First-principles data

Task: estimate the r2SCAN+U result for SrVO3 in P4/mbm, #127.
Answer: enthalpy of formation -3.0 eV per atom

Q: What does r2SCAN+DMFT at 600 K with a fixed double counting, paramagnetic give for Fe2Co2Ge in R-3m, #166?
A: The DMFT gap in the paramagnetic phase is 0.0 eV, the largest DMFT instantaneous on-site magnetic moment (z component) is 2.53 μB and the largest long-lived local moment of the paramagnet along a single axis from dynamical mean-field theory is 2.21 μB.